{"compound": "GaCa2Si3", "space_group": "Pmm2", "method": "r2SCAN+SOC", "density of states within about 0.2 eV of the Fermi level [states/eV per atom]": 0.381}
{"compound": "GeBiSe3", "space_group": "R-3", "method": "rev-vdW-DF2", "remark": "without LO-TO splitting", "highest zone-center phonon [cm⁻¹]": 299}
{"compound": "SnSr2BaN", "space_group": "P4/mmm", "method": "DFT-HSE06", "calculated band gap [eV]": 0.0}
{"compound": "Au2K3CsAs2", "space_group": "Pm", "method": "DFT-r2SCAN", "remark": "doubtful", "mean electronic relative permittivity": 6.343, "long-wavelength refractive index (mean over directions)": 2.519}